Computed values

According to HISS, a-Ga-Zn-O (Ga:Zn = 1:5) containing an Cl_i defect (mean over sites, Fermi level at the conduction band minimum, against ½Cl2) (remark: a learned potential made the glass; not checked against measurements) has a ΔEf (charge -1) of -1.91 eV.

According to RPBE//rev-vdW-DF2, the Zn(C2H5) adsorbate on Ru(0001) (remark: the same calculation in rev-vdW-DF2 missed its lab check) has an energy of formation from Zn(s), CH4(g) and H2(g) of 1.02 eV.

At the r2SCAN meta-GGA level, an interstitial O2 molecule in amorphous In-Ga-Zn oxide (In:Ga:Zn = 1:3:2) (at a site beside a void where it rests at charge 0 as a triplet O2 molecule, with O bonded to no metal, and O bonded to no metal, Fermi level at the conduction band minimum, against O2 gas) (remark: a learned potential made the glass; not checked against measurements, and a related check on crystals missed; without dispersion; one site in one model) shows a ΔEf (charge 0) of 0.40 eV, a ΔEf (charge -1) of 0.27 eV and a ΔEf (charge -2) of -0.10 eV.

At the rev-vdW-DF2 level, the CHC(O)CCHCHC adsorbate on Rh(211) (remark: this method missed its lab check) shows a formation energy taking CH4(g), H2O(g) and H2(g) as reference states of 5.98 eV.

At the rev-vdW-DF2 level, cyclo-CH2CH2CHCHCH adsorbed on Pt(111) (remark: this method missed its lab check) shows an E_f (vs. CH4(g), H2(g)) of 3.41 eV.

According to HSE06 hybrid DFT, hydrogen interstitial (H_i) in a-In-Ga-Zn-O with In:Ga:Zn = 3:1:2 (mean over 10 sites with 1 In + 1 Zn around the site, Fermi level at the conduction band minimum, against ½H2) (remark: a learned potential made the glass; not checked against measurements) has a formation energy E_f of the -1 charge state (-1 state restricted to the hydride) of 1.30 eV.

At the HSE06 hybrid DFT level, the nitrogen-on-oxygen substitutional defect in InGaZnO4 (amorphous, low density, 4.75 g/cm³) (at an O site originally bonded to Ga at 1.83 Å, Ga at 1.85 Å, Zn at 1.90 Å, Fermi level at the conduction band minimum, against ½N2 and ½O2) (remark: a learned potential made the glass; not checked against measurements, and a related check on crystals missed; one site in one model; includes a lasting rearrangement of the glass) shows a ΔEf (charge +1) of 6.15 eV.

According to RPBE//rev-vdW-DF2, (CH3)3CN adsorbed on Si-terminated tetragonal MoSi2(112) precovered with 16.9 Si per nm² (1.24 nm² cell) (remark: the same calculation in rev-vdW-DF2 missed its lab check on clean surfaces; the surface itself rearranges; the layer rearranges into a lower form than its reference) has a formation energy taking CH4(g), NH3(g) and H2(g) as reference states of 3.19 eV and an adsorption energy relative to that on the clean surface (positive = destabilized) of -0.40 eV.

According to rev-vdW-DF2, Co(CO)(NO) on the Co/Si-terminated (110) surface of CoSi2 (remark: this method missed its lab check) has an E_form (ref. Co(s), CH4(g), H2O(g), NH3(g), H2(g)) of 3.04 eV.

According to rev-vdW-DF2, the SiH2N(CH3)2 adsorbate on Mo(321) (remark: this method missed its lab check) has an E_f (vs. CH4(g), NH3(g), SiH4(g), H2(g)) of -1.35 eV.

At the rev-vdW-DF2 level, CH2C(CH2)C(CH2)CH2/RuSi(110) (CsCl-type, Ru/Si-terminated) (remark: this method missed its lab check) shows an E_f (vs. CH4(g), H2(g)) of 5.80 eV.

According to HSE06 hybrid DFT, a-In-Ga-O (In:Ga = 2:1) containing an O_i defect (at a site where it rests at charge 0 as a peroxide ion, with O bonded to Ga at 2.03 Å, In at 2.17 Å, In at 2.58 Å, and O bonded to Ga at 2.13 Å, In at 2.23 Å, Fermi level at the conduction band minimum, against ½O2) (remark: a learned potential made the glass; not checked against measurements, and a related check on crystals missed; one site in one model) has a ΔEf (charge 0) of 0.69 eV and a ΔEf (charge -2) of -0.22 eV.

At the HSE06 hybrid DFT level, V_O defect in the interface region of a-HfO2 on a-InGaZnO4 (0.7 Å into the amorphous InGaZnO4 from interface 1, at a site bonded to 1 Hf + 1 In + 1 Zn, Fermi level at the VBM of amorphous InGaZnO4, against O2 molecules) (remark: one site in one model; not checked against measurements) shows a ΔEf, charge state 0 of 3.94 eV.

At the DD-PBE0 level, fluorine interstitial (F_i) in a-In-Ga-Zn-O with In:Ga:Zn = 2:2:1 (at a site where it rests at charge -1 as a fluoride ion, with F bonded to Zn at 2.09 Å, In at 2.27 Å, In at 2.32 Å, Fermi level at the conduction band minimum, against ½F2) (remark: a learned potential made the glass; not checked against measurements; one site in one model) shows a ΔEf (charge -1) of -3.77 eV.

According to rev-vdW-DF2, the BOCH(CH2N(CH3)2)(CH3) adsorbate on the Ni(111) slab (remark: this method missed its lab check) has an E_f vs. BH3(g), H2O(g), CH4(g), NH3(g) and H2(g) of 1.16 eV.

According to optB88-vdW//rev-vdW-DF2, SiCl2CH3 adsorbed on Co(0001) (remark: the same calculation in rev-vdW-DF2 missed its lab check) has an E_f (vs. CH4(g), SiH4(g), HCl(g), H2(g)) of -2.92 eV.

According to rev-vdW-DF2, Al(dmap)I adsorbed on Al-terminated θ-CuAl2(001) (dmap: 1-dimethylamino-2-propoxide) (remark: this method missed its lab check) has a formation energy (against Al(s), CH4(g), H2O(g), NH3(g), HI(g) and H2(g)) of 0.35 eV.

At the RPBE//rev-vdW-DF2 level, cyclo[CCH2CH2CHCHCH2CH2CH] adsorbed on Ir(111) (remark: the same calculation in rev-vdW-DF2 missed its lab check) shows an E_f (vs. CH4(g), H2(g)) of 9.37 eV.

According to optB88-vdW//rev-vdW-DF2, SiN(CH3)2 on the Si-terminated (110) surface of Mo3Si (remark: the same calculation in rev-vdW-DF2 missed its lab check) has an E_f (vs. CH4(g), NH3(g), SiH4(g), H2(g)) of 0.61 eV.

At the r²SCAN+rVV10//rev-vdW-DF2 level, Ir(CH2CHCH2)(CO) adsorbed on Si-terminated IrSi(011) (axes b < a < c) (remark: the same calculation in rev-vdW-DF2 missed its lab check) shows a formation energy referenced to solid Ir and gas-phase CH4, H2O and H2 of 3.68 eV.

At the r2SCAN meta-GGA level, oxygen vacancy near the interface of (0001)-oriented GaN with Al2O3 (2.7 Å into the amorphous Al2O3 from interface 1, the Ga face, (0001), of GaN against Al2O3, at a site bonded to 3 Al, Fermi level at the VBM of GaN, against O2 molecules) (remark: one site in one model; the carrier is trapped on other atoms nearby; not converged with the cell's size; not checked against measurements) shows a ΔEf, charge state +1 of 4.19 eV.

At the rev-vdW-DF2 level, Ti(NH2)I adsorbed on N/Ti-terminated TiN(100) (remark: this method missed its lab check) shows a formation energy referenced to solid Ti and gas-phase HI, NH3 and H2 of -2.86 eV.

At the HISS level, the N_O defect in amorphous Ga2O3 (mean over sites, Fermi level at the conduction band minimum, against ½N2 and ½O2) (remark: a learned potential made the glass; not checked against measurements, and a related check on crystals missed; a single hole may be bound too weakly) shows a ΔEf (charge 0) of 4.77 eV.

At the HSE06 (relaxed in HSE06) level, fluorine interstitial (F_i) in a-In-Ga-Zn-O with In:Ga:Zn = 4:2:3 (at a site where it rests at charge -1 as a fluoride ion, with F bonded to In at 2.25 Å, In at 2.31 Å, In at 2.46 Å, Fermi level at the conduction band minimum, against ½F2) (remark: a learned potential made the glass; not checked against measurements; one site in one model) shows a ΔEf (charge -1) of -3.17 eV.

According to RPBE//rev-vdW-DF2, CHCHCHCC adsorbed on Cu(111) (remark: the same calculation in rev-vdW-DF2 missed its lab check) has an E_f (vs. CH4(g), H2(g)) of 9.34 eV.

At the RPBE//rev-vdW-DF2 level, CH2CCHC on the Co/Si-terminated (100) surface of CoSi (remark: the same calculation in rev-vdW-DF2 missed its lab check) shows an E_f (vs. CH4(g), H2(g)) of 6.14 eV.

According to HSE06 hybrid DFT, interstitial H in amorphous In-Ga oxide (In:Ga = 1:5) (mean over 14 sites with 1 Ga around the site, Fermi level at the conduction band minimum, against ½H2) (remark: a learned potential made the glass; not checked against measurements) has a formation energy E_f of the -1 charge state (-1 state restricted to the hydride) of 0.83 eV.

At the rev-vdW-DF2 level, Mo(N(CH3)2)2(NH3) adsorbed on Mo/N-terminated β-Mo2N(001) (remark: this method missed its lab check) shows a formation energy referenced to solid Mo and gas-phase CH4, NH3 and H2 of 0.99 eV.

At the RPBE//rev-vdW-DF2 level, SiH3SiHSiH3 adsorbed on Si-terminated ZrSi2(021) (axes c < a < b) (remark: the same calculation in rev-vdW-DF2 missed its lab check) shows an E_f (vs. SiH4(g), H2(g)) of -0.38 eV.

According to optB88-vdW//rev-vdW-DF2, Pt(CH2)(CH3) adsorbed on Si-terminated PtSi(011) (axes b < a < c) (remark: the same calculation in rev-vdW-DF2 missed its lab check) has an energy of formation from Pt(s), CH4(g) and H2(g) of 1.34 eV.

According to r²SCAN+rVV10//rev-vdW-DF2, Al(C2H5)F on the Al/Rh-terminated (110) surface of RhAl (remark: the same calculation in rev-vdW-DF2 missed its lab check) has a formation energy referenced to solid Al and gas-phase CH4, HF and H2 of -1.79 eV.

According to RPBE//rev-vdW-DF2, Ta(HBr)NBr adsorbed on N-terminated ε-TaN(10-11) (remark: the same calculation in rev-vdW-DF2 missed its lab check; some starts fell apart, so it may be short-lived) has a formation energy referenced to solid Ta and gas-phase HBr, NH3 and H2 of -2.40 eV.